Computed values

[DFT (r2SCAN)] rutile-type tungsten dioxide: lattice parameter a = 4.981 Å, lattice parameter c = 2.681 Å, volumetric mass density = 10.77 g cm⁻³, avg. NN distance r_NN = 1.971 Å, average distance from W to its 6 nearest neighbors = 2.024 Å; vs measured: WO2 (P21/c): density 10.8 g/cm³
[DFT-PBEsol] YC2 (Fmmm): lattice parameter a = 5.122 Å, b-axis lattice constant = 5.126 Å, lattice parameter c = 6.151 Å, volumetric mass density = 4.645 g cm⁻³, avg. NN distance r_NN = 1.676 Å, average distance from Y to its 10 nearest neighbors = 2.600 Å; vs measured: YC2 (CaC2 type, I4/mmm): density 4.528 g/cm³
[DFT (r2SCAN)] copper gallium telluride (CuGaTe2) (P3m1, #156), I substituting for Te (next to 3 Cu and 1 Ga), site fraction 1/18: lattice parameter a = 4.283 Å, lattice parameter c = 7.022 Å, average distance from the dopant site to its 4 nearest neighbors = 2.711 Å, lattice volume change on a per-atom basis = 1.151 %
[DFT (r2SCAN)] CsRbH2 (P4/mmm, #123), K substituting for Cs, site fraction 1/8: lattice parameter a = 3.680 Å, lattice parameter c = 7.358 Å, average distance from the dopant site to its 8 nearest neighbors = 3.132 Å, lattice volume change on a per-atom basis = -1.908 %
[DFT (r2SCAN)] PdIn (C2/m, #12): lattice parameter a = 13.15 Å, b-axis lattice constant = 4.433 Å, lattice parameter c = 7.585 Å
[DFT-PBEsol] YMnCrSi2 (I-4m2), La substituting for Y, 1 in 5: lattice parameter a = 3.912 Å, lattice parameter c = 10.37 Å, average distance from the dopant site to its 16 nearest neighbors = 3.149 Å, lattice volume change on a per-atom basis = 2.347 %
[DFT (r2SCAN)] SrAu2In (P63/mmc, #194): lattice parameter a = 4.768 Å, lattice parameter c = 10.10 Å
[DFT (r2SCAN)] magnesium orthosilicate (Mg2SiO4) (P-3m1, #164), Mn substituting for Mg (site 1 of 2), site fraction 1/12: lattice parameter a = 5.969 Å, lattice parameter c = 4.775 Å, average distance from the dopant site to its 6 nearest neighbors = 2.259 Å, lattice volume change on a per-atom basis = 0.988 %
[DFT (r2SCAN)] Ti6CSb2 (P-62m, #189), Si substituting for C, site fraction 1/6: lattice parameter a = 6.977 Å, lattice parameter c = 3.507 Å, average distance from the dopant site to its 9 nearest neighbors = 2.581 Å, lattice volume change on a per-atom basis = 1.709 %
[DFT (r2SCAN)] Zr3Pd5 (P4/mmm), Au substituting for Pd (site 2 of 3), 1 in 20: lattice parameter a = 3.469 Å, lattice parameter c = 11.73 Å, average distance from the dopant site to its 10 nearest neighbors = 2.868 Å, lattice volume change on a per-atom basis = 0.439 %
[DFT (r2SCAN)] W2GeSi3 (P21/m, #11): lattice parameter a = 4.563 Å, b-axis lattice constant = 4.584 Å, lattice parameter c = 7.930 Å, volumetric mass density = 10.51 g cm⁻³, avg. NN distance r_NN = 2.594 Å, cell angle beta (conventional cell) = 90.28 deg
[r2SCAN+D3(BJ)] HfZrSSe3 (P-3m1, #164), Sc substituting for Hf, site fraction 1/8: lattice parameter a = 3.739 Å, lattice parameter c = 24.26 Å, average distance from the dopant site to its 6 nearest neighbors = 2.638 Å, lattice volume change on a per-atom basis = -0.817 %
[DFT (r2SCAN)] ramsdellite TiO2 (Pnma), In substituting for Ti, 1 in 8: lattice parameter a = 9.567 Å, b-axis lattice constant = 3.007 Å, lattice parameter c = 4.942 Å, average distance from the dopant site to its 6 nearest neighbors = 2.129 Å, lattice volume change on a per-atom basis = 4.538 %
[DFT (r2SCAN)] MgCd2Te3 (Cc, #9): lattice parameter a = 7.992 Å, b-axis lattice constant = 13.84 Å, lattice parameter c = 7.996 Å
[DFT (r2SCAN)] MnSn2O2Cl2, Te substituting for Cl in a sheet, site fraction 1/10 (remark: not the ground state): lattice parameter a = 3.620 Å, b-axis lattice constant = 11.98 Å, thickness between the outermost atoms = 3.918 Å, average distance from the dopant site to its 2 nearest neighbors = 2.783 Å, relative change in area per atom = -0.452 %
[DFT (r2SCAN)] Zn2Mo3O8 (P63mc, #186), vanadium substituting for Zn (4-fold site), site fraction 1/4 (remark: doubtful: a label or description may not fit the structure that was computed): lattice parameter a = 5.749 Å, lattice parameter c = 10.47 Å, average distance from the dopant site to its 4 nearest neighbors = 1.861 Å, lattice volume change on a per-atom basis = 0.124 %
[DFT (r2SCAN)] Zn2SnSiN4 (I-4), Bi substituting for Sn, 1 in 5: lattice parameter a = 4.604 Å, lattice parameter c = 9.001 Å, average distance from the dopant site to its 4 nearest neighbors = 2.212 Å, lattice volume change on a per-atom basis = 1.407 %
[DFT (r2SCAN)] Co3Ga (Fm-3m), Ni substituting for Co (next to 8 Co), 1 in 24: lattice parameter a = 5.668 Å, average distance from the dopant site to its 8 nearest neighbors = 2.467 Å, lattice volume change on a per-atom basis = -0.061 %
[DFT (r2SCAN)] Sc3ZnC (Cmcm, #63): lattice parameter a = 3.347 Å, b-axis lattice constant = 12.02 Å, lattice parameter c = 8.976 Å, volumetric mass density = 3.906 g cm⁻³, avg. NN distance r_NN = 2.413 Å, average distance from C to its 6 nearest neighbors = 2.286 Å
[hybrid DFT (HSE06)] YInGeS4 (P21, #4): lattice parameter a = 6.511 Å, b-axis lattice constant = 6.698 Å, lattice parameter c = 8.710 Å
[hybrid DFT (HSE06)] MgSn4ZnO6, sheet: lattice parameter a = 5.443 Å, b-axis lattice constant = 16.18 Å, thickness between the outermost atoms = 2.423 Å
[DFT (r2SCAN)] ScNiAlO4 (Imma, #74) (remark: not the ground state): lattice parameter a = 5.842 Å, b-axis lattice constant = 6.018 Å, lattice parameter c = 8.264 Å
[hybrid DFT (HSE06)] CaLa2HfO6 (P21/c, #14): lattice parameter a = 5.772 Å, b-axis lattice constant = 5.995 Å, lattice parameter c = 10.14 Å, volumetric mass density = 6.802 g cm⁻³, avg. NN distance r_NN = 2.164 Å, cell angle beta (conventional cell) = 124.5 deg
[DFT (r2SCAN)] TiNb2WC2 (Pm): lattice parameter a = 4.868 Å, b-axis lattice constant = 3.070 Å, lattice parameter c = 10.69 Å
[DFT (r2SCAN)] Na4AuCoO5 (Cmcm): lattice parameter a = 9.422 Å, b-axis lattice constant = 5.774 Å, lattice parameter c = 10.45 Å
[DFT (r2SCAN)] Ba2Pd6BAs (C2/m, #12): lattice parameter a = 10.46 Å, b-axis lattice constant = 6.039 Å, lattice parameter c = 7.102 Å
[DFT (r2SCAN)] Cu2MnSiS4 (I-42m): lattice parameter a = 5.349 Å, lattice parameter c = 10.26 Å
[DFT (r2SCAN)] PbO2 (Pnma), Hf substituting for Pb, 1 in 8: lattice parameter a = 7.970 Å, b-axis lattice constant = 3.524 Å, lattice parameter c = 5.615 Å, average distance from the dopant site to its 7 nearest neighbors = 2.167 Å, lattice volume change on a per-atom basis = -1.415 %
[DFT (r2SCAN)] Hg3Zn12S3As2Se10 (Cm), close pair: lattice parameter a = 6.913 Å, b-axis lattice constant = 11.98 Å, lattice parameter c = 16.97 Å, d_min(As–As) = 3.990 Å
[DFT (r2SCAN)] Sr2Ca6RhAg (Fm-3m, #225): lattice parameter a = 11.60 Å
[DFT (r2SCAN)] Ni6InSn (P-6m2, #187): lattice parameter a = 5.268 Å, lattice parameter c = 4.193 Å, volumetric mass density = 9.649 g cm⁻³, avg. NN distance r_NN = 2.530 Å, average distance from Ni to its 12 nearest neighbors = 2.605 Å
[DFT (r2SCAN)] Cu3Al (P3m1, #156): lattice parameter a = 2.649 Å, lattice parameter c = 16.25 Å, volumetric mass density = 7.319 g cm⁻³, avg. NN distance r_NN = 2.535 Å, shortest interatomic distance = 2.514 Å